{"compound": "clean (10-10)-oriented GaN surface", "system": "C atom (bonded to 3 H and Ga; one of 3 alike) of intact adsorbed GaMe3, θ = 1.01 nm⁻²", "method": "r²SCAN on r²SCAN+rVV10 geometries", "remark": "at best metastable, as a reacted form is lower", "ground-state Bader charge of C [e]": -0.45, "q_Bader(C) with the core hole (hole charge included) [e]": -1.24, "gain in QTAIM electron population of the adsorbate due to the core hole (exaggerates the charge transfer)": 0.17, "range of initial-state C 1s core-level shifts among like atoms (max − min) [eV]": 0.11}
{"compound": "the gas-phase silylation ReCl5 + SiHCl3 → Re(SiCl3)Cl4 + HCl", "method": "ωB97X-D3(BJ)", "standard entropy of activation at 298 K (p° = 1 bar) on the triplet surface with respect to infinitely separated reactants [J/(mol K)]": -163.6, "zero-point energy contribution to the activation enthalpy relative to the separated reactants on the triplet pathway [kJ/mol]": -5.9}
{"compound": "β-Si3N4(0001) terminated with 6.0 NH2 and 6.0 NH groups per nm²", "system": "reaction N-H* + Ta(NtBu)(NMe2)3 → N-Ta(NtBu)(NMe2)2* + HNMe2 (first ligand exchange), 1.50 nm² supercell", "method": "transition-state theory on r²SCAN+rVV10", "remark": "this method missed its lab check on barriers", "base-10 log of the elementary-step rate constant, in s⁻¹, from the adsorbed initial state at 100 °C": 4.6, "base-10 log of the elementary-step rate constant, in s⁻¹, from the adsorbed initial state at 200 °C": 6.3, "base-10 log of the elementary-step rate constant, in s⁻¹, from the adsorbed initial state at 300 °C": 7.4, "base-10 log of the elementary-step rate constant, in s⁻¹, from the adsorbed initial state at 400 °C": 8.2}
{"compound": "rutile SnO2", "space_group": "P42/mnm", "system": "defect pair of an Al-for-Sn substitution and a Sb-for-Sn substitution (AlSn–SbSn), charge +1, spin 1/2, about C1 symmetry, nucleus: Sn with 6 O at 2.03 to 2.22 Å, 2.22 Å from the atom with the most spin, the lower in isotropic coupling's size of 2 such", "method": "hybrid DFT (HSE06)", "integrated spin magnetization in the atom's Voronoi volume [electrons]": -0.006, "net s-electron spin within the atom's projector augmented-wave sphere [electrons]": -0.003, "p-projected spin magnetization within the atom's PAW sphere [electrons]": -0.006, "d-projected spin magnetization within the atom's PAW sphere [electrons]": -0.002, "f-projected spin magnetization within the atom's PAW sphere [electrons]": 0.001}